the reaction SiCl4* → SiCl3* + Cl* on Si-terminated Mo3Si(110) precovered with 5.9 I per nm² (1.35 nm² cell) was studied in harmonic transition-state theory on RPBE//rev-vdW-DF2 (remark: the layer rearranges into a higher form than its reference, and a lower one may exist; DFT didn't follow the whole path; may be too fast, as any rise to the separated fragments isn't counted), where its common logarithm of the reaction probability per surface collision from the gas phase at 300 °C, layer blocking not included equals -41.7.

Within harmonic transition-state theory on rev-vdW-DF2, the reaction HCOOH* → HCO* + OH* on Rh(111) precovered with 1.3 hfac per nm² (1.57 nm² cell, hfac: hexafluoroacetylacetonate) (remark: this method missed its lab check on clean surfaces' barriers; the barrier may be too high, as the path starts above the reactants' lowest state; any barrier to entering the layer is left out) is found to have a common logarithm of the reaction probability per surface collision from the gas phase at 300 °C, layer blocking not included of -1.9.

Within harmonic transition-state theory on RPBE//rev-vdW-DF2, the dissociation of adsorbed IrF6 into adsorbed IrF5 and F on F-precovered Ir(211) (11.0 F atoms per nm²) (slab area 1.09 × 10⁻¹⁴ cm² per cell) (remark: the barrier may be too high, as the path starts above the reactants' lowest state; the layer rearranges into a higher form than its reference, and a lower one may exist; a lower path, on which other bonds change too, may exist; may be too fast, as any rise to the separated fragments isn't counted) is found to have a common logarithm of the reaction probability per surface collision from the gas phase at 300 °C, layer blocking not included of -24.1.

Si2Cl6* → 2 SiCl3* over F-covered, Si-terminated TaSi2(10-12) at an F density of 15.7 nm⁻² (slab area 1.53 × 10⁻¹⁴ cm² per cell) was studied in harmonic transition-state theory on rev-vdW-DF2 (remark: this method missed its lab check on clean surfaces' barriers; the layer has a lower arrangement that the search missed; the barrier may be far too high, as the path may not begin at the reactant's lowest pose; the surface itself rearranges; counts from the reactant's rearranged layer; the top may be too high, as its layer is in a higher form than the reactant's; the search may have missed a lower arrangement of the layer; may include a further rebuilding of the surface; may be too fast, as any rise to the separated fragments isn't counted; further bonds break past the saddle), where its common logarithm of the reaction probability per surface collision from the gas phase at 300 °C, layer blocking not included equals -37.8.